When a nitrogen–gallium divacancy (VN–VGa) in GaN (charge +2, spin 1, about Cs symmetry, nucleus: Ga with 4 N at 1.93 to 1.95 Å, 1.93 Å from the atom with the most spin, mean of 2 alike) is calculated with PBEsol on HSE06 geometries (remark: the isotropic part lacks core polarization), the ⁶⁹Ga isotropic hyperfine coupling is -40.6 MHz and the axial hyperfine coupling constant b of ⁶⁹Ga (with A∥ = a + 2b) is 0.89 MHz. We ran r2SCAN on HSE06 geometries on interstitial O complexed with a Ga antisite on the Zn site (Oᵢ–Ga(Zn)) in monoclinic InGaZnO₄ in P2/m (Ga and Zn ordered in rows, charge 0, spin 1/2, about C1 symmetry, nucleus: Ga with 5 O at 1.81 to 2.18 Å, 1.81 Å from the atom with the most spin) (remark: this charge is never the stable one; the isotropic part lacks core polarization; in a test radical the isotropic part was over 25% off the all-electron value) and found that its ⁶⁹Ga isotropic hyperfine coupling is -71.3 MHz and its axial hyperfine coupling constant b of ⁶⁹Ga (with A∥ = a + 2b) is -1.03 MHz. We ran PBEsol on HSE06 geometries on Ga-site Mn (MnGa) in beta-Ga₂O₃ (charge 0, spin 2, on the Ga site with 6 O at a mean 2.00 Å, about C1 symmetry, nucleus: Ga with 6 O at 1.90 to 2.13 Å, 3.06 Å from the atom with the most spin) (remark: the isotropic part lacks core polarization) and found that its ⁶⁹Ga isotropic hyperfine coupling is 15.6 MHz and its axial hyperfine coupling constant b of ⁶⁹Ga (with A∥ = a + 2b) is 0.69 MHz. We ran r2SCAN on HSE06 geometries on a vacancy of Ga in zinc-blende GaAs in F-43m (charge -1, spin 1, about C3v symmetry, nucleus: Ga with 4 As at 2.43 to 2.48 Å, 4.58 Å from the atom with the most spin, mean of 3 alike) (remark: probably depends on the cell's size; the isotropic part lacks core polarization; in a test radical the isotropic part was over 25% off the all-electron value) and found that its ⁶⁹Ga isotropic hyperfine coupling is 5.82 MHz and its axial hyperfine coupling constant b of ⁶⁹Ga (with A∥ = a + 2b) is 1.42 MHz.